r2SCAN meta-GGA run on MgHg3S2TeSe (Pm) (remark: doubtful) finished: enthalpy of formation = -0.47 eV/atom
r2SCAN meta-GGA run on KSnAs (P63mc), +2% biaxial strain in the (10-10) plane, other dimensions held finished: hole effective mass (harmonic mean over directions) = 0.383 m_e, elastic strain energy = 4.910 meV/atom, average in-plane stress (tensile positive) = 1.223 GPa
vdW-DF3-opt2 run on MoCrGaC (P-3m1) finished: electronic DOS in a window of about ±0.2 eV centered on the Fermi energy = 0.781 states/eV per atom
PET-MAD-S 1.6 (machine-learned potential) run on RaAs2O6 (P-31m), +2.4% uniaxial strain along [1-100] finished: V/N = 14.1 Å3/atom
DFT (PBEsol) run on Li5Co2S4Br (Imm2) finished: V/N = 16.2 Å3/atom
AM05 run on Ba4TiRu3O12 (R-3m) (remark: doubtful: it includes the strain energy of another functional's geometry) finished: enthalpy of formation = -2.29 eV/atom
HSE06 hybrid DFT run on Cs2HfCl4Br2 (C2/m) finished: lattice parameter a = 13.05 angstrom, lattice constant b = 7.516 angstrom, c-axis length = 6.387 angstrom, density = 3.955 g/cm^3, average nearest-neighbor distance ⟨d_NN⟩ = 2.769 angstrom, interaxial angle β in the conventional cell = 89.13 deg
MACE-MPA-0 (machine-learned potential) run on CoAg2Cu3 (P3m1) finished: compression modulus = 114 GPa
r2SCAN+D3(BJ) run on Ti2VS2Se4 (P3m1) finished: enthalpy of formation = -1.09 eV/atom
PET-OMat-S (machine-learned potential) run on Sr6AlGaO2 (P4/mmm), P4/mmm order with 33% unlike pairs finished: V/N = 27.6 Å3/atom
DFT (PBEsol) run on Ta7Ni (I4/mmm) finished: V/N = 16.8 Å3/atom
r2SCAN meta-GGA run on NbSn2S5Se (P3m1) finished: electronic DOS in a window of about ±0.2 eV centered on the Fermi energy = 0.261 states/eV per atom
HSE06+D3(BJ) run on Hf2VS2Se4 (Cm), +2% biaxial strain in the (001) plane finished: net spin moment = 0.11 Bohr magnetons per atom
r2SCAN+D3(BJ) run on TaVS2Se2 (R3m) finished: net spin moment = 0.15 Bohr magnetons per atom
DFT (PBEsol) run on Cd3PbS3Se (P4/mmm) finished: enthalpy of formation = -0.47 eV/atom
LC-ωPBE run on Li2HgSnS2Te2 (C2), +5.4% shear strain between [010] and [001] finished: calculated electronic band gap = 6.33 eV